DFT results

With r2SCAN, we obtain for Li₂SrCr₂Se₅ [P1] a calculated density of 4.66 g/cm³, an energy relative to competing phases of 28 meV/atom and a cohesive energy of 3.80 eV/atom.